crystal	space group	system	functional	remark	result
Si dangling bond (backed by three N) with added H near the interface of SiO2 on Si3N4	-	2.0 Å into the amorphous Si3N4 from interface 1	r²SCAN	one site in one model; this method missed its lab check	bond length Si-H (q = 0) 1.469 Å; harmonic Si-H stretch wavenumber, charge state 0 2293 cm^-1; anharmonic ν̃(Si–H) stretch, charge state 0 2226 cm^-1; harmonic Si-D stretch wavenumber at charge state 0 1650 cm^-1; anharmonic Si-D LVM wavenumber, q = 0 1615 cm^-1
an isolated pair of neutral He and Xe atoms	-	lowest electronic state found, relative to the separate atoms	scalar-relativistic ωB97M-V	the same calculation in r2SCAN missed its lab check on noble gases' repulsion below 80 eV	interaction potential at an internuclear distance of 1.4 Å 10.11 eV; interaction potential at an internuclear distance of 1.5 Å 7.577 eV; interaction potential at an internuclear distance of 1.6 Å 5.647 eV; interaction potential at an internuclear distance of 1.8 Å 3.072 eV; interaction potential at an internuclear distance of 2 Å 1.625 eV; interaction potential at an internuclear distance of 2.2 Å 0.836 eV
Fe single atom + V_Se(top) in free-standing GaSe monolayer	-	where it lands from above, in a periodic sheet of 63 atoms	r²SCAN+rVV10	-	HOMO energy relative to the vacuum level on the atom's side -5.10 eV; E$_{LUMO}$ vs. vacuum level on the side with the atom -3.86 eV
amorphous SiO2 with 4.1 OH per nm²	-	bis(cyclopentadienyl)cobalt adsorbed on a full inhibitor layer of (dimethylamino)trimethylsilane (bound by SiMe3(NMe2) + H* → SiC3H9* + C2H7N; 2.8 per nm²), less one molecule per cell,, 1.45 nm² cell	transition-state theory on r²SCAN+rVV10	not checked against measurements; one patch of a glass that a learned potential made; the slab has a lower form; with estimated vibrations	Arrhenius desorption activation energy of the intact molecule at 250 °C 0.61 eV; lg(A/s⁻¹) for desorption of the undissociated molecule, T = 250 °C 16.2; log10 of the rate coefficient for molecular desorption in s⁻¹ at 150 °C 8.9; log10 of the rate coefficient for molecular desorption in s⁻¹ at 250 °C 10.3; log10 of the rate coefficient for molecular desorption in s⁻¹ at 350 °C 11.2
amorphous In-Ga-O with In:Ga = 1:2	-	O atom (neighbours Ga at 1.82 Å (which has 4 O), Ga at 1.88 Å (4 O), In at 2.15 Å (4 O); 2.83 Å from the defect) at an O vacancy (charge +1; the missing O was bonded to 1 In and 3 Ga; nearest metals Ga at 2.1 Å, In at 2.1 Å, Ga at 2.2 Å, Ga at 2.4 Å and Ga at 3.2 Å)	r²SCAN	a learned potential made the glass; it may ionize in a larger cell; this form is never the stable one in HSE06	s-projected atomic spin population (PAW sphere) 0.011 electrons; p-projected spin density integrated over the atomic PAW sphere 0.047 electrons
Si0.5Ge0.5(100)-(2×1), with one H on each dimer atom	-	reaction Si-H* + BCl3 → Si-Cl* + BHCl2, 1.22 nm² cell	HSE06-D3(BJ)//r²SCAN+rVV10	r2SCAN+rVV10 missed its lab check on barriers; one random arrangement of the alloy	activation barrier relative to the adsorbed state 0.53 eV; transition-state energy relative to the separated reactants 0.14 eV
La,Ge-codoped t-HfO$_2$ (P42/nmc) with 12.5% La and 6.25% Ge on the cation sublattice and 3.12% of O sites vacant for charge compensation	-	stress-free, one quasi-random Hf26La4Ge2O62 cell	HSE	not checked against measurements; the tetragonal cell is distorted, and is tetragonal only on average	calculated E$_{gap}$ (counting any defect levels) 5.77 eV
Al at the coherent twin boundary of a Σ3 (111)[1$\bar{1}$0] symmetric tilt bicrystal of fcc Ir	-	substituting for Ir, 5.21 solute atoms per nm²	PBEsol + Landauer transport	the same calculation in r2SCAN missed its lab check on pure metals' clean boundaries; may not be converged	RA_doped − RA_clean 0.538 fΩ m²; specific resistance (resistance × area) 0.635 fΩ m²; 1 − T̄ (T̄ = mean electron transmission probability) 54.9 %; area-normalized Landauer conductance 0.8649 ×10¹⁵ S/m²
Al$_2$Au	Fm$\bar{3}$m	C bound to the Al vacancy, C next to 4 Al and 1 Au, host Au displaced off the lattice sites	r²SCAN+rVV10 on rescaled r²SCAN geometries	not checked against measurements	ZPE-uncorrected E$_{bind}$(C_i–vacancy) with attraction taken as positive 1.45 eV; trapping energy of interstitial carbon at the vacancy (positive if trapping is favourable, including r2SCAN zero-point energy) 1.46 eV
oxidative addition CuCl(g) + SiH$_2$Cl$_2$(g) → CuH(SiHCl$_2$)Cl(g)	-	-	transition-state theory with Eckart tunneling on ωB97M-V//ωB97X-D3(BJ)	this method missed its lab check on rates; part of the path wasn't followed, so the barrier may be higher; needs a change of spin, so may be far slower; may be far slower at low pressure; a path in another spin may be far faster	log10 of the per-collision reaction efficiency for the triplet channel at 100 °C in the high-pressure limit -41.4; log10 of the per-collision reaction efficiency for the triplet channel at 200 °C in the high-pressure limit -33.5; log10 of the per-collision reaction efficiency for the triplet channel at 300 °C in the high-pressure limit -28.4; log10 of the per-collision reaction efficiency for the triplet channel at 400 °C in the high-pressure limit -24.7
all-amorphous Al$_2$O$_3$-on-InGaZnO$_4$ stack	-	mean line of the regular O atoms inside the amorphous InGaZnO4 in a stack	PBEsol ΔSCF on HSE06 geometries	one small model of the interface	O 1s core-level binding energy referenced to the a-InGaZnO$_4$ VBM (calibrated against one experimental line) 528.93 eV
isolated ZnO(0001) slab of 4 cation planes built from the P6_3mc wurtzite phase	-	2×2 cell, with 2 × (F⁻ added on the positive face and H⁺ added on the negative face) per 36 Å² cell	r²SCAN+rVV10	not checked against measurements	polar displacement at the film center normalized to the bulk value (along the bulk polar direction) 102 %; magnitude of the in-plane relative cation–anion displacement in the middle of the slab 0.008 Å; mid-film polar displacement δ$_z$ (cations relative to anions, z toward the positive face) 0.639 Å
H/Si(111) at a coverage of one H on every top-layer Si atom	-	etch step (*Si)3Si(OH) + H2O(g) → (*Si)2Si(OH)2 + *SiH (H2O breaking the Si-Si back bond), 1.15 nm² cell	r²SCAN+rVV10	-	interatomic distance between the newly bonded Si and O atoms in the product 1.66 Å; interatomic distance between the newly bonded Si and H atoms in the product 1.49 Å
aqueous cleavage of the Sn-O bond of Sn(OH)3-OSi(OH)3 (a cluster model of a silicate of Sn) by water	-	3 further explicit waters, in pure water, hydrolysis	PBE0-D3(BJ)/SMD//B3LYP-D4	this method missed its lab check; includes the metal's uptake of water; the metal may hold too few waters; forms with a further bridge, which can be much lower, were left out	G$_{rel}$ of the reactant complex (RC) at 25 °C, with the infinitely separated reactants set to zero -36.3 kJ mol⁻¹; relative Gibbs energy of the post-reaction complex (25 °C, separated reactants as zero) -18.9 kJ mol⁻¹
AlAs	F$\bar{4}$3m	shear displacement of 1/6[11$\bar{2}$] across the (111) slip plane, in the glide set, under 2% tensile biaxial strain in the plane	HSE06 on r²SCAN geometries	not checked against measurements	unstable SFE with out-of-plane relaxation only 1249 mJ/m²; γ-surface energy at the full slip vector, atoms relaxed only perpendicular to the slip plane 31.3 mJ/m²
Ge–Te bond cleavage in GeH$_2$(OH)-TeGeH$_3$ (a cluster model of GeTe) by OH⁻ in aqueous solution	-	3 further explicit waters, etchant at 1 mol/L, direct path with no adduct	ωB97M-V/SMD//B3LYP-D4	this method missed its lab check	G$_{rel}$ of the reactant complex (RC) at 25 °C, with the infinitely separated reactants set to zero 9.6 kJ mol⁻¹; Gibbs free energy of the transition state (Ge–O formation, Ge–Te cleavage) relative to the separated reactants at 25 °C 47.2 kJ mol⁻¹; relative Gibbs energy of the post-reaction complex (25 °C, separated reactants as zero) -27.5 kJ mol⁻¹
Pt cluster with 4 atoms on Cu(111)	-	lowest form found, unreacted with the surface	r²SCAN+rVV10	this method missed its lab check; a larger cell may hold a lower, longer shape	energy gain per atom on clustering of isolated adatoms (positive if clustering is favourable) 0.50 eV; binding energy of one atom to the rest of the adsorbed cluster, relative to an isolated adatom (positive if bound) 0.59 eV; excess energy per atom relative to the bulk metal 0.88 eV; cohesive energy per atom of the adsorbed cluster, including its bonding to the surface, vs. free atoms (positive = bound) 5.23 eV; binding energy relative to separate adsorbed clusters of 2 and 2 atoms (positive if bound) 0.98 eV
pair of neutral Sr and Y atoms in vacuum	-	lowest electronic state found, relative to the separate atoms	scalar-relativistic MP2	not checked against measurements	interaction potential at an internuclear distance of 1 Å 208.0 eV; interaction potential at an internuclear distance of 1.1 Å 141.3 eV; interaction potential at an internuclear distance of 1.2 Å 96.85 eV; interaction potential at an internuclear distance of 1.3 Å 66.75 eV; interaction potential at an internuclear distance of 1.4 Å 46.47 eV; interaction potential at an internuclear distance of 1.5 Å 32.55 eV
amorphous Si3N4 with 4.3 NH2 and 4.3 NH per nm²	-	reaction N-H* + HfCp2Me2 → N-Hf(C5H5)Me2* + CpH (HfCp2Me2 = bis(cyclopentadienyl)dimethylhafnium), 1.16 nm² cell	rev-vdW-DF2//r²SCAN+rVV10	not checked against measurements; its edge-sharing tetrahedra may be unusually reactive; one patch of a glass that a learned potential made; the slab has a lower form	ΔE, separated reactants → adsorbed products 0.23 eV; ΔE$_{rxn}$ (separated reactants → separated products) 0.45 eV; product desorption energy 0.22 eV
wurtzite-type GaN with magnesium substituted on 8.33% and niobium on 4.17% of the cation sites	-	stress-free, one quasi-random Ga42Mg4Nb2N48 cell, lowest unconstrained path found for polarization reversal in 48 formula units	r²SCAN+rVV10	-	V$_{TS}$ per cation 23.59 Å3; axial ratio c/a of the saddle-point configuration 1.630; calculated E$_{gap}$ (at the transition state) 1.95 eV
chlorine incorporated in place of oxygen in an amorphous In-Zn-O network (In-to-Zn ratio of 5 to 1)	-	at an O site originally bonded to Zn at 1.90 Å, In at 2.09 Å, In at 2.22 Å, Fermi level at the conduction band minimum, against ½Cl2 and ½O2	HSE	a learned potential made the glass; not checked against measurements; one site in one model	charged-state formation energy (q = +1) 0.70 eV
amorphous In-Ga-Zn-O (In:Ga:Zn = 3:1:2)	-	O atom (bonded to 4 In at 2.10 to 2.22 Å), defect-free, quenched sample 1	r²SCAN with semicore states	such values missed their lab check; a learned potential made the glass	C_Q(¹⁷O) -1.76 MHz
ZrHfO$_4$	Pc	gallium–silicon defect pair (Ga$_\text{Hf}$–Si$_\text{Hf}$), polar orthorhombic phase, Hf and Zr in alternate (001) planes, charge -1, atom: Ga with 6 O at 1.93 to 2.07 Å, part of the defect	r²SCAN	-	net Bader charge on Ga in the ground state 2.00 e
a-InGaZnO$_4$ model prepared by cooling at 3 K/ps	-	O atom (bonded to 1 Ga and 3 Zn; 3.40 Å from the defect) at an O vacancy holding one H (charge +1; as H on metal; the missing O was bonded to 2 In and 1 Zn; nearest metals Zn at 2.1 Å, In at 2.1 Å, In at 2.1 Å, Ga at 3.0 Å and Zn at 3.5 Å)	r²SCAN	not checked against measurements; a learned potential made the glass; without the cell's charged background, about 0.2 eV higher per unit of positive charge; with the core hole its sign may differ	O 1s XPS binding energy shift (initial-state approximation) referenced to the mean of all O sites in the defect-free film 0.33 eV; O 1s binding energy shift in the initial-state approximation, relative to the same atom without the defect 0.03 eV